| Compound | Space group | System | Method | Result |
|---|---|---|---|---|
| TaPt | P4/mmm | - | MACE-MPA-0 (machine-learned potential) | heat of formation -0.65 eV per atom |
| NbAuLi | Cmme | at 12 gigapascals | BLYP | atomic volume 15.1 Å^3/atom |